crystal & symmetry & case & functional & remark & result \\
\hline
V_O–F complex near the o-Hf0.5Zr0.5O2(100)/a-Al2O3 interface & - & 0.7 Å into the a-Al2O3 from interface 1 & HSE06 & one site in one model; a lower structure may be missing; not checked against measurements & binding energy (positive if bound) relative to a free F atom (Fermi level at the VBM of orthorhombic Hf0.5Zr0.5O2) 2.39 eV; binding energy (positive if bound) relative to a free F atom (Fermi level at mid-gap of orthorhombic Hf0.5Zr0.5O2) 5.17 eV \\
indium gallium zinc oxide (InGaZnO4) & P2/m, #10 & fluorine–aluminum complex (F_i–Al_Ga), no cation disorder, net spin moment per supercell 1 μB in charge state 0 and 0 μB in charge state -1 & DD-r²SCAN & such values missed their lab check & relaxation energy (charge 0, from the geometry of charge -1) 1.19 eV; Huang Rhys factor (charge 0, from the geometry of charge -1) 44; effective phonon energy (charge 0, along the 0/-1 configuration coordinate) 23 meV; relaxation energy (charge -1, from the geometry of charge 0) 1.52 eV; Huang Rhys factor (charge -1, from the geometry of charge 0) 50; effective phonon energy (charge -1, along the 0/-1 configuration coordinate) 27 meV \\
surface decomposition of CH3N(CH3)CH2CH2N* to CH3N(CH2)CH2CH2N* + H* on the Al termination of Ni2Al3(10-11) & - & - & r²SCAN+rVV10//rev-vdW-DF2 & the same calculation in rev-vdW-DF2 missed its lab check & activation barrier from the adsorbed reactant 1.38 eV \\
first transition state for cleavage of the Si–O bond in the SiO2 cluster model Si(OH)2F-OSiH3 by HF2⁻ in aqueous solution & - & 6 further explicit waters, etchant at 1 mol/L, associative path; at this point: Si-F forms & B3LYP-D4/C-PCM & - & Si-O distance (bond to the leaving group) 1.625 Å; magnitude of the imaginary frequency 178 cm-1; Si-F distance (forming bond) 2.292 Å; angle between the forming bond and the bond to the leaving group 82 degrees \\